Calculated properties

DFT (LDA) predicts that rhombohedral tungsten(IV) sulfide has a theoretical smallest direct gap of 1.911 eV. In the lab, WS2 (R3m) shows a smallest direct gap of 2.06 eV (3R, 77 K, A exciton transition energy, exciton binding not added). DFT-PBEsol predicts that NaGaCr2O8 (space group C2/m) (+1.2% biaxial strain in the (100) plane) has a mean electron effective mass of 2.31 electron masses.